Calculated properties

RPBE on rescaled r2SCAN geometries gives P bound to the Ti vacancy in tetragonal AlTi (space group P4/mmm) (P next to 7 Ti and 5 Al, one Al atom moved from its own site to a site of Ti, including the vacancy's formation, P taken from P2 gas, removed Ti referred to the pure element) (remark: not checked against measurements; run without spin, though r2SCAN would give the crystal moments) a solution energy without ZPE correction of -0.98 eV and a heat of solution with the ZPE correction calculated in r2SCAN of -0.96 eV. ωB97X-D3(BJ) predicts that gaseous Si(OMe)3(OEt)⁺ (doublet, cation of: ethoxytrimethoxysilane) has a stockholder (Hirshfeld) charge on Si of 0.62 e, a lowest charge on any coordinated methoxy group from Hirshfeld population analysis of -0.04 e, a most positive Hirshfeld (stockholder) charge on a coordinated methoxy group of -0.03 e, a sum of Hirshfeld atomic charges over the ethoxo ligand of 0.47 e, a Hirshfeld ρ_s(Si) of 0.01 and a minimum Hirshfeld spin population on a single methoxide ligand of 0.00. harmonic transition-state theory on r2SCAN+rVV10//rev-vdW-DF2 gives the reaction NO* → N* + O* on Si-terminated CoSi2(111) (remark: the same calculation in rev-vdW-DF2 missed its lab check on barriers) a lg(k_fwd/s⁻¹) at 200 °C of 8.6, a lg(k_fwd/s⁻¹) at 300 °C of 9.4 and a lg(k_fwd/s⁻¹) at 400 °C of 10.0. HSE06 ΔSCF on r2SCAN+rVV10 geometries predicts that a surface Al atom (bonded to 3 O, and to Cl of the adsorbate; 0.5 Å above the adsorbate-free surface's top heavy atom) beside the adsorbed product of the step SiMe3Cl → SiMe3* + Cl* on bare α-Al₂O₃ (0001) substrate (coverage 0.73 per nm²) (remark: its lab check passed, but had no case like this; its calibration, in a metal, may not carry over; the product may have lower forms) has an Al 2p3/2 core-electron binding energy (CEBE) from the adsorbate-free substrate's vacuum level on a scale anchored to one measured line of 77.82 eV. GGA-PBEsol gives B on Zn's site in ZnInGaO4 (space group R3m) (ordered model, charge +1) (remark: its small supercell probably lowers the symmetry) a 5th shortest B–O interatomic distance of 2.83 angstrom and a B–O stretching force constant for the 5th nearest O atom of -0.6 eV/Å². ωB97M-V//PBE0-D3(BJ) predicts that the gas-phase reaction ScH3 + H2O → ScH2(OH) + H2 (remark: not checked against measurements) has an enthalpy change of the reaction at 298 K of -188.7 kJ mol⁻¹, a Gibbs free energy of reaction at 298 K and 1 bar of -187 kJ mol⁻¹, a Gibbs free energy of reaction at 500 K and 1 bar of -186 kJ mol⁻¹ and a Gibbs free energy of reaction at 700 K and 1 bar of -186 kJ mol⁻¹. rev-vdW-DF2 predicts that S in place of one Ir atom 4.4 Å below the Ir(111) surface (remark: this method missed its lab check on pure metals) has a substitution energy of S for Ir (S referenced to gas-phase H₂S minus H₂, Ir to solid Ir) of 2.31 eV. transition-state theory on ωB97M-V//r2SCAN+rVV10 predicts that the reaction [C6H4N3]* + MoO2Cl2 → Cl* + [C6H4N3]MoO2Cl at a full inhibitor layer of benzotriazole (bound by benzotriazole + OH* → C6H4N3* + H2O; 2.1 per nm²) on amorphous SiO₂ surface with an OH density of 4.1 nm⁻² (1.45 nm² cell, gas at 10 Pa) (remark: not checked against measurements; an unconfirmed saddle; one patch of a glass that a learned potential made; the slab has a lower form; with estimated vibrations) has a base-10 logarithm of the per-site net rate in s⁻¹ at 250 °C, assuming no competing reactions of -2.2, a base-10 logarithm of the per-site net rate in s⁻¹ at 400 °C, assuming no competing reactions of -1.8 and a base-10 logarithm of the per-site net rate in s⁻¹ at 550 °C, assuming no competing reactions of -1.5. ωB97M-V//ωB97X-D3(BJ) gives the gas-phase abstraction pathway from TiBr₄ + CH₃ to TiBr₃ + CH₃Br an Eckart tunneling correction factor for the highest transition state at 100 °C of 1.2, an Eckart tunneling correction factor for the highest transition state at 200 °C of 1.1, an Eckart tunneling correction factor for the highest transition state at 300 °C of 1.1 and an Eckart tunneling correction factor for the highest transition state at 400 °C of 1.1. r2SCAN-D4//PBE0-D3(BJ) predicts that the gas-phase reaction [Ge(OH)2]2 → 2 Ge(OH)2 (remark: not checked against measurements) has a reaction enthalpy for dissociation at 298 K of 94.4 kJ mol⁻¹. RPBE//rev-vdW-DF2 predicts that the dissociation of adsorbed AlH₂F into adsorbed AlH₂ and F on the Al/Co-terminated CoAl(110) surface has an activation energy (E_a) relative to the adsorbed reactant state of 1.49 eV and a transition-state energy relative to the gas-phase reactant of -1.45 eV. HSE06 on r2SCAN geometries gives substitutional Sn on the N site at the (10-10) IDB* in hexagonal InN (space group P6₃mc) (charge -1) (remark: not checked against measurements) an E_seg at the site nearest the fault plane, negative for binding of 0.192 eV and a segregation energy at the lowest-energy site near the fault (negative = bound) of 0.010 eV. rev-vdW-DF2//r2SCAN+rVV10 gives the etch step *TiCl + HCl(g) → *TiCl-Cl + H (on 1 O) (HCl splitting its H-Cl bond; once the site has reacted with 1 HCl) on bare anatase TiO₂(101) surface (1.16 nm² cell) (remark: not checked against measurements; a higher saddle may lie on the way; other bonds change too; the product isn't quite the equation's; the saddle covers only a later part of the step; the saddle covers only part of the step) a reverse barrier of 0.44 eV. r2SCAN+rVV10 predicts that the reaction O-H* + AlMe2(OiPr) → O-AlMe(OiPr)* + CH4 (AlMe2(OiPr) = isopropoxodimethylaluminium) on Cu2O(100) with 5.6 bridging OH per nm² (a model of copper's native oxide) (1.43 nm² cell) has a H–C separation at the saddle point for the bond that forms of 1.49 angstrom, an Al–O separation at the saddle point for the bond that forms of 1.83 angstrom, an O–H separation at the saddle point for the bond that breaks of 1.19 angstrom, an Al–C separation at the saddle point for the bond that breaks of 2.12 angstrom and a lower bound on the imaginary frequency along the reaction coordinate at the transition state of 1174 cm⁻¹. HSE06-D3(BJ)//r2SCAN+rVV10 with a ωB97M-V cluster correction predicts that the etch step (*C)3SiH + HF(g) + HF(g) → (*C)3SiF + HF(g) + H2(g) (HF replacing H, with a second HF as the proton's relay) on 4H-SiC(0001) slab whose top-layer Si atoms are each capped with a single H (0.98 nm² cell) (remark: r2SCAN+rVV10 missed its lab check on barriers; on the hexagonally stacked one of this polytype's two terraces) has an activation barrier relative to the adsorbed reactants of 1.74 eV, a transition-state energy minus the sum of the isolated reactant energies of 1.33 eV and a ΔE‡_rev (adsorbed products → TS) of 2.90 eV. r2SCAN on PBEsol geometries predicts that randomly placed Al atoms on Ca sites in Al4Ca (space group I4/mmm) (6.0 per 100 lattice sites, or 30% of the Ca sites) (remark: the lattice partly rebuilt itself on relaxing; a cell changed shape, which a film might not allow) has a Fermi-level DOS per atom of 0.37 states/(eV atom).